PBEsol predicts that MnGe3Te4 (space group R-3m) has a largest atomic spin magnetic moment of 4.094 Bohr magnetons.

r2SCAN gives Li3CuF6 (space group R3, #146) a largest atomic spin magnetic moment of 1.155 Bohr magnetons.